Simulation summary

r2SCAN+rVV10 with HSE06 band edges predicts that Cl on O's site in HfMo2O8 [P-31c] (site 12i at 0.05 0.36 0.8) (remark: further charges may be stable) has a PL band width W(300 K) for hole capture by the 0 state of 0.71 eV.

r2SCAN with HSE06 band edges predicts that a Mg-for-Al substitution in theta-Al2O3 (Wyckoff 4i, at 0.34 0 0.18 in direct coordinates) (remark: further charges may be stable) has a luminescence band width at 300 K for capture of an electron by the defect with charge 0 of 0.78 eV.